compound, case, theory, remark, E_elec(products) − E_elec(reactants) [eV], reaction free energy at 200 °C with each gas at 1 bar [eV], reaction free energy at 300 °C with each gas at 1 bar [eV], reaction free energy at 400 °C with each gas at 1 bar [eV]
reaction Ru(acac)2(CO)2(g) → Ru(s) + 3 C2H4(g) + 6 CO(g) + H2(g), acac: acetylacetonate, rev-vdW-DF2, "this method missed its lab check, putting depositions too far uphill", 9.16, 1.69, 0.31, -1.05
the reaction 5 Ti(C6H6)2(g) + 2 Si2Cl6(g) + 6 H2(g) → Ti5Si4(s) + 10 C6H6(g) + 12 HCl(g), -, r²SCAN+rVV10//rev-vdW-DF2, "this method missed its lab check, putting depositions too far uphill", 2.60, -3.47, -4.74, -5.99
reaction Mo(C6H6)2(g) + NH3(g) → MoN(s) + 6 C2H2(g) + 3/2 H2(g), -, RPBE//rev-vdW-DF2, "this method missed its lab check, putting depositions too far uphill", 11.75, 6.53, 5.61, 4.68
reaction 1/2 Al(CH3)3(g) + NiCl2(g) → Ni(s) + 1/2 Al(CH3)Cl2(g) + CH3Cl(g), -, r²SCAN+rVV10//rev-vdW-DF2, "this method missed its lab check, putting depositions too far uphill", -2.00, -1.74, -1.69, -1.64
reaction Mo5Si3(s) + MoBr4(g) → 2 Mo3Si(s) + SiBr4(g), -, RPBE//rev-vdW-DF2, "this method missed its lab check, putting depositions too far uphill", -1.00, -0.79, -0.75, -0.70
the reaction Ir(hfac)(CO)2(g) + 5/4 N2H4(g) → Ir(s) + CF3CHO(g) + 2 HCN(g) + 3 CO(g) + 1/4 N2(g) + 3 HF(g), hfac: hexafluoroacetylacetonate, optB88-vdW//rev-vdW-DF2, "this method missed its lab check, putting depositions too far uphill", 3.19, -2.71, -3.81, -4.90
the reaction MoCp2Cl2(g) + 5/3 O2(g) → Mo(s) + 4/3 CpH(g) + 10/3 CO(g) + 2 HCl(g), -, optB88-vdW//rev-vdW-DF2, "this method missed its lab check, putting depositions too far uphill", -1.83, -5.34, -5.98, -6.62
reaction 1/2 [ScI3]2(g) + 5/2 SiH4(g) → ScSi(s) + 3/2 SiI2(g) + 5 H2(g), -, r²SCAN+rVV10//rev-vdW-DF2, "this method missed its lab check, putting depositions too far uphill", 3.60, 1.39, 0.97, 0.55